First-principles data

Within HSE06 on r2SCAN geometries, an O atom (bonded to 2 In and 1 Ga; 2.93 Å from the defect) at interstitial H (charge -1; as H on metal; nearest metals Zn at 1.7 Å, Zn at 1.8 Å, Zn at 3.5 Å, Ga at 3.6 Å and In at 3.7 Å) in low-density amorphous InGaZnO$_{4}$ (5.24 g/cm³) (remark: such values missed their lab check; a learned potential made the glass; usually not the lowest form at this charge; includes a lasting rearrangement of the glass) is found to have a quadrupole coupling C_Q of ¹⁷O of 4.99 MHz.